First-principles data

substitutional Y on the Al site at the 180° domain wall lying in the (21-30) plane of wurtzite AlN, IDB* with kinks every 2½ cells, wall stepping by motion of these kinks, +4% biaxial strain perpendicular to the polar axis, charge state 0, one defect per 83 Å² of wall area
functional: PBEsol on r2SCAN+rVV10 geometries
remark: not checked against measurements
binding energy of the defect to the domain wall, positive for attraction: 0.190 eV
absolute value of the defect energy difference between the two domains: 0.001 eV

the reaction CH2C* → CH2* + C* on Rh(211)
functional: RPBE//rev-vdW-DF2
activation barrier relative to the adsorbed reactant: 1.27 eV

NiSi2, A step (close-packed, with a square microfacet) on the (111) surface, fluorite structure, unreconstructed, terrace ending in a whole Si-Ni-Si layer, one layer high, from the vicinal (112) surface with terraces 8.8 Å wide, third lowest-energy edge termination in PBEsol at midway chemical potentials, whose least coordinated atom is Ni with 4 neighbours, with 1 fewer Si atom per period than the crystal and its terraces would have
functional: GGA-PBEsol
step relaxation energy per period (unrelaxed minus relaxed): 190 meV
broken-bond count per step-edge repeat length (terrace contribution subtracted, neighbour cut-off 2.80 Å): 2.67
periodicity L along the step direction: 3.81 angstrom
step height: 3.11 angstrom

electron-impact ion-pair formation from gas-phase SnH3Br giving SnH3⁺ and Br⁻
functional: ωB97M-V//ωB97X-D3(BJ)
remark: not checked against measurements
0 K thermochemical threshold energy: 7.66 eV

3C-silicon carbide (F-43m), H_i center, q = -1, n_def = 1 × 10²⁰ cm⁻³, no scattering by free carriers
functional: HSE06 (partly with r2SCAN force constants) + T-matrix and Boltzmann transport
remark: the same calculation in r2SCAN missed its lab check on dopants that give free carriers; the defect's scattering is probably a little low; may not be converged in the phonon mesh
lattice thermal conductivity κL at 300 K for a boundary mean free path of 20 nm: 33.2 W/(m K)
lattice thermal conductivity κL at 300 K for a boundary mean free path of 100 nm: 81.7 W/(m K)
lattice thermal conductivity κL at 300 K for a boundary mean free path of 1000 nm: 170 W/(m K)

amorphous In-Ga-Zn oxide (In:Ga:Zn = 4:2:3), O atom (bonded to 2 Ga and 2 Zn; 2.70 Å from the defect) at an O vacancy (charge +2; the missing O was bonded to 1 In, 1 Ga and 2 Zn; nearest metals Zn at 2.3 Å, Zn at 2.3 Å, Ga at 2.9 Å, Ga at 3.2 Å and In at 3.7 Å)
functional: r²SCAN
remark: such values missed their lab check; a learned potential made the glass; includes a lasting rearrangement of the glass
¹⁷O QCC (C_Q): 3.91 MHz
EFG asymmetry parameter η: 0.23

the aqueous cleavage of the Si-Si bond of SiH(GeH3)2-SiH3 (a cluster model of SiGe) by water, 3 further explicit waters, in pure water, direct path with no adduct
functional: LC-ωPBE-D3(BJ)/SMD//B3LYP-D4
remark: this method missed its lab check
Gibbs free energy barrier at 25 °C (largest rise from the reactants or any preceding minimum): 161.0 kJ/mol
log10(k_Eyring/s⁻¹) per bond at 25 °C in pure water: -15.4

pristine Ru(0001), reaction [C5H7O2]* + CoCp(CO)2 → [C5H7O2]Co(C5H5)(CO)* + CO (CoCp(CO)2 = dicarbonyl(cyclopentadienyl)cobalt) at a full inhibitor layer of acetylacetone (enol) (bound by Hacac → C5H7O2* + ½ H2; 2.5 per nm²), in-plane cell area 1.57 nm², pressure of the gas 10 Pa
functional: transition-state theory on optB88-vdW//r2SCAN+rVV10
remark: not checked against measurements; no saddle was found; the products lie above the transition state; with estimated vibrations
log10 of net reaction events per site per second at 150 °C, disregarding competing reactions: -16.3
log10 of net reaction events per site per second at 250 °C, disregarding competing reactions: -13.5
log10 of net reaction events per site per second at 350 °C, disregarding competing reactions: -11.5